CsRbPdSe2 (space group Imm2), (100) surface, 11.5 Å film / HISS / calculated band gap: 0.67 eV
RbMnI₃ (space group P1̄), Te at the I position (Te_I) (4-fold site), substituted fraction x = 1/18 / GW (G0W0 from r2SCAN) / calculated gap between filled and empty levels: 2.465 eV
WMoSe₃Te (space group P3̄m1), P at the Se position (P_Se) (site 1 of 3), substituted fraction x = 1/24 / r2SCAN+D3(BJ) / lattice constant a: 3.360 Å / lattice constant c: 26.41 Å / mean distance from the doped site to its 3 nearest neighbours: 2.406 Å / change in volume per atom: -0.672 %
TlCrOsO₆ (space group P312) / PBEsol / lattice constant a: 5.085 Å / lattice constant c: 5.620 Å / density: 7.160 g/cm³ / mean distance to the nearest neighbour: 1.970 Å / shortest distance between two atoms: 1.884 Å
TaW₂MoGe₈ (space group Pm), neutral Ge vacancy (V_Ge) (site 5 of 8), 24-atom supercell, elemental reference states / AM05 (remark: doubtful: it includes the strain energy of another functional's geometry) / defect formation energy: 2.05 eV
Ba₃CaAu₂O₄Cl₂ (space group Pm) / PBEsol / mean electronic relative permittivity: 3.913 / long-wavelength refractive index (mean over directions): 1.978
Cu₂InSn (space group Pmc2₁) / PBEsol / energy of formation: 0.01 eV per atom
TiPdTe₄ (space group P3̄m1), Zr at the Ti position (Zr_Ti), substituted fraction x = 1/4 / MACE-MPA-0 (machine-learned potential) (remark: doubtful: it includes the strain energy of another functional's geometry) / substitution energy: -0.61 eV
Pd5Se (space group C2/m), (010) surface, 8.7 Å film / vdW-DF2 (remark: doubtful: it includes the strain energy of another functional's geometry) / surface energy: 0.62 J/m²
ZrMoN2 (space group P-6m2) / rVV10 / density of states within about 0.4 eV of the Fermi level: 0.428 states/eV per atom
Pb₄SnS₃Se₂ (space group Cm) / r2SCAN / energy of formation: -0.63 eV per atom
ZnGaBi (space group F4̄3m), neutral H interstitial (Hᵢ), 24-atom supercell, elemental reference states / LDA (remark: doubtful: it includes the strain energy of another functional's geometry) / defect formation energy: 0.43 eV
Pt₇Cu (space group Fm3̄m), Sb at the Cu position (Sb_Cu), substituted fraction x = 1/4 / r2SCAN (remark: doubtful) / substitution energy: -0.23 eV
FrAgSnCl₆ (space group P312) / PBEsol / volume: 34.2 Å³ per atom
SrB2PtO6 (space group R-3) / LDA / calculated widest gap near the Fermi level: 2.219 eV / calculated gap between filled and empty levels: 2.219 eV
Tl4SiS4 (space group Cc), Hg substituting for Tl (site 1 of 4), 1 in 16 / rMS-RPBEl / net spin moment of the cell: 1 μB / largest spin moment on one atom: 0.217 μB